Simulation summary

* Ba2 Cd1 Te4 (Pc, No. 7), (101) surface plane: r2SCAN+rVV10 surface energy per unit area 0.49 J/m2
* C3 Nb2 Ti1 (P3̄m1, No. 164), spin-orbit: if heavy: linear response in r2SCAN electron-phonon coupling constant 0.72
* Be2 Se3 Zn1 (Imm2, No. 44), (010) surface plane: r²SCAN surface energy per unit area 0.48 J/m2
* La1 N8 Sr3 Ti4 (Cmm2, No. 35): r²SCAN formation energy per atom -1.62 eV/atom
* In2 S4 Sc1 (C2/m, No. 12): r2SCAN+rVV10 B0 51 GPa
* Ca1 O4 Zn3 (Pmn2₁, No. 31): r²SCAN G 31 GPa, Young modulus 86 GPa
* Br1 Cl3 Y4 (P3m1, No. 156): r2SCAN+rVV10 average volume per atom 28.2 Å3/atom
* Ba4Pd2Ge (I-42d): r²SCAN formation energy per atom -0.55 eV/atom